Within r2SCAN+rVV10, the reaction CH3* → CH3(g) (desorption of a radical) at a surface N atom on GaN(000$\bar{1}$) with co-adsorbed H on surrounding sites (H on 3 of every 4 surface atoms, including a neighbouring N, 1.05 nm² slab cell) is found to have a length of the N-C bond before it breaks of 1.48 Å.